Computed values

HSE06 gives the Sn_Hf defect in baddeleyite-type hafnium(IV) oxide (net spin moment: 0 μB for charge 0, 1 μB for charge -1) (remark: one charge is never the lowest (negative U); such values missed their lab check) a relaxation energy in charge state 0, from the equilibrium geometry of charge state -1 of 1.36 eV, a Huang–Rhys factor for lattice relaxation after the charge-state change -1 → 0, evaluated in charge state 0 of 24, an effective phonon energy ħΩ in charge state 0, along the 0/-1 configuration coordinate of 51 meV and an effective phonon energy ħΩ in charge state -1, along the 0/-1 configuration coordinate of 42 meV.

HISS gives the H_i–Hf_Si pair in α-quartz silicon(IV) oxide [P3221, No. 154] (net magnetization 1 μB (q = 0), 0 μB (q = -1), metastable geometry for q = -1) (remark: one charge is never the lowest (negative U); such values missed their lab check) a relaxation energy in charge state 0, from the equilibrium geometry of charge state -1 of 2.06 eV and a relaxation energy in charge state -1, from the equilibrium geometry of charge state 0 of 2.25 eV.